First-principles data

HSE06 run on Si, substitutional molybdenum atom, charge -1, spin 1/2, about D2d symmetry, nucleus: Si with 4 Si at 2.36 Å, 6.67 Å from the atom with the most spin, mean of 8 alike (remark: the isotropic part lacks core polarization) finished: ²⁹Si A-tensor principal component of least magnitude = 1.47 MHz, ²⁹Si hyperfine parameter A2 (principal values ordered by magnitude) = 1.54 MHz, silicon-29 hyperfine interaction along the principal axis of strongest coupling = 1.62 MHz